According to PBE, CrMoN2 (space group P-3m1, no. 164) (-1% equibiaxial strain in (10-10)) (remark: doubtful) has a density of states within about 0.2 eV of the Fermi level of 0.673 states/eV per atom, a mean Fermi velocity of 4.331 10⁵ m/s, an energy relative to the unstrained cell of 4.633 meV/atom and a mean in-plane stress, positive in tension of -7.936 GPa.
At the PBEsol level, NbMo3 (space group Pm-3m) shows a density of states within about 0.2 eV of the Fermi level of 1.527 states/eV per atom and a mean Fermi velocity of 3.751 10⁵ m/s.